Calculated properties

With DFT-HSE06, we obtain for a single Si vacancy in the near-interface region of Si3N4 on (001)-oriented Si (5.4 Å on the Si side of interface 1, site bonded to 4 Si atoms) (remark: one site in one model; shallow levels aren't counted) a most stable defect charge state with the Fermi energy at the top of the silicon valence band of 0.00 e and a stable charge state at the Si CBM of -2 e.

With CCSD(T)//ωB97X-D3(BJ), we obtain for the gas-phase dissociative electron attachment e⁻ + NbF4(NCO) → NbF3(NCO)⁻ + F (remark: not checked against measurements; a ground state's spin is unsure) a thermochemical onset at 0 K of 3.39 eV.

Calculations on the Ti_Mg-F_O complex in rock-salt MgO (charge-state-specific ground-state geometry) with DD-r²SCAN (remark: the pair may not be bound; the supercell may bias an open shell's anisotropy; not checked against measurements) yield a minimum dE_f/dε over defect orientations for biaxial tensile strain in the (001) plane, q = +2, E_F at the VBM of -112 meV/%, a largest (most positive) strain derivative of the formation energy among defect orientations, (001) biaxial tension, charge state +2, Fermi level at the valence band maximum of -80 meV/%, a rate of change of the formation energy with uniaxial-stress tensile strain along [110], q = +2, Fermi energy at the valence band edge, lowest value over orientations of -53 meV/% and a strain coefficient of the formation energy (tension positive) for uniaxial loading along [110] with free lateral relaxation, most positive over orientations, charge +2, Fermi level at E_V of -38 meV/%.

With r²SCAN+rVV10, we obtain for a single Ru adatom at a close-packed step on vicinal Ag(100) (remark: the adatom is metastable, as it's lower once it enters or rearranges the surface) a first-neighbor distance to Ag at the foot of the step of 2.68 Å, an adatom Bader charge at the step's foot of 0.07 e and a magnitude of the Hirshfeld spin moment at the step's foot of 2.34 μ_B.